Q: What does HSE06 give for H interstitial close to the Si(001)/Si4O5N2 interface (0.1 Å into the Si from interface 1, bonded to 1 N at charge +1, bonded to 1 Si at charge -1, Fermi level at the VBM of Si, against H2 molecules) (remark: one site in one model; not checked against measurements)?
A: The formation energy (q = +1) is -0.26 eV, the formation energy (q = 0) is 1.14 eV and the formation energy (q = -1) is 1.95 eV.

Task: estimate the PBEsol on HSE06 geometries result for the B_Ge defect in alpha-quartz GeO2 [P3_121, no. 152] (charge 0, spin 1/2, about C1 symmetry, nucleus: Ge with 4 O at 1.73 to 1.78 Å, 1.78 Å from the atom with the most spin) (remark: the sign means little, as η is near 1).
Answer: ⁷³Ge NQCC (eQV_zz/h) 4.42 MHz

Task: estimate the HISS result for V_O-V_O in bixbyite In2O3 (M_tot = 1 μ_B at q = +3, M_tot = 0 μ_B at q = +2, metastable state at q = +3) (remark: one charge is never the lowest (negative U); the pair isn't bound at some charges; from an extrapolated curve; such barriers missed their lab check, and real ones can be far lower).
Answer: classical electron capture barrier at charge +3 from the configuration coordinate diagram 0.46 eV

Q: What does HSE06 at r2SCAN's lattice give for the Be_Al defect in alpha-Al2O3 (net charge +1, near-C3 geometry, strictly C1)?
A: The average distance between the defect Be atom and 3 neighboring O atoms is 1.589 angstrom.

Task: estimate the HSE06 (relaxed in HSE06) result for H at an interstitial site in amorphous In-Ga-Zn oxide (In:Ga:Zn = 1:1:2 at. ratio) (number of atoms: 162, sample index: 8, Fermi level: CBM, reference: ½H2) (remark: a learned potential made the glass; not checked against measurements).
Answer: defect formation energy at the lowest-energy site, q = +1 -0.83 eV and minimum formation energy across sites in the -1 charge state, excluding non-hydride configurations at -1 0.62 eV

Task: estimate the B2GP-PLYP-D3(BJ)//ωB97X-D3(BJ) result for the dipolar dissociation (DD) channel e⁻ + SbCl3(NH3) → Cl⁻ + [SbCl2(NH3)]⁺ + e⁻ (gas phase) (remark: not checked against measurements).
Answer: thermochemical reaction threshold ΔE(0 K) 6.39 eV

Task: estimate the HSE06 on r2SCAN geometries result for an In atom (bonded to 5 O; 3.62 Å from the defect) at an O vacancy (charge +2; the missing O was bonded to 2 In and 1 Ga; nearest metals In at 2.2 Å, Ga at 2.3 Å, In at 2.6 Å, In at 3.0 Å and Ga at 3.4 Å) in a-InGaZnO (In:Ga:Zn = 3:2:1) (remark: such values missed their lab check, which had only other elements; a learned potential made the glass).
Answer: ¹¹⁵In quadrupole coupling C_Q (eQV_zz/h) -288 MHz

Task: estimate the r2SCAN result for an O atom (neighbours Zn at 1.87 Å (which has 3 O), In at 2.15 Å (5 O), In at 2.16 Å (4 O), Zn at 2.40 Å (5 O); 3.57 Å from the defect) at an O vacancy (charge +1; the missing O was bonded to 1 In, 1 Ga and 1 Zn; nearest metals In at 2.0 Å, Zn at 2.0 Å, Ga at 2.6 Å, Ga at 3.2 Å and In at 3.8 Å) in amorphous InGaZnO4 cooled from the melt at 3 K/ps (remark: not checked against measurements; a learned potential made the glass; it may ionize in a larger cell; this form is never the stable one in HSE06).
Answer: ¹⁷O isotropic hfcc -46.3 MHz, ¹⁷O hyperfine tensor eigenvalue closest to zero -41.5 MHz, intermediate-magnitude principal component of the oxygen-17 hyperfine interaction -41.6 MHz and largest-magnitude principal value of the ¹⁷O hyperfine tensor -56.0 MHz